Calculated properties

surface step CCCHO* + O* → CCCO* + OH* on the (10-15) face of ruthenium / rev-vdW-DF2 (remark: this method missed its lab check) / activation barrier from the separately adsorbed reactants 1.67 eV
the reaction N2H4* + Cl* → NH2NH* + HCl* on Mo(110) precovered with 8.9 Cl per nm², 1.12 nm² cell / RPBE//rev-vdW-DF2 (remark: the layer rearranges into a higher form than its reference, and a lower one may exist; the barrier may be too high, as the path starts above the reactants' lowest state) / activation barrier from the separately adsorbed reactants 0.33 eV / reverse activation barrier from the separately adsorbed products 0.81 eV